Simulation summary

We ran r2SCAN+rVV10//rev-vdW-DF2 on C$_{2}$H$_{5}$* → CH$_{3}$CH* + H* on Cu(111) (remark: the same calculation in rev-vdW-DF2 missed its lab check) and found that its transition-state energy relative to the adsorbed reactant is 1.09 eV.